{"formula": "TiVAl2", "sg": "I4/mmm", "xc": "PET-OMat-S (machine-learned potential)", "lowest optical phonon at the zone centre (negative if imaginary) [cm⁻¹]": 149.3}
{"formula": "Ti2Ni2Al", "sg": "P4/mbm", "case": "(100) surface, 10.1 Å film", "xc": "HSE", "computed band gap [eV]": 0.00}
{"formula": "Be₂ZnTe₃", "sg": "Cc", "case": "Cu_Zn, 1-in-6 replacement", "xc": "r²SCAN", "computed widest gap near the Fermi level [eV]": 2.272, "computed gap between filled and empty levels [eV]": 0.000}
{"formula": "MgPb₂S₂Se", "sg": "P3m1", "case": "(112̄0) face, d_slab = 10.1 Å", "xc": "WC", "remark": "doubtful: it includes the strain energy of another functional's geometry", "surface energy [J/m2]": 0.65}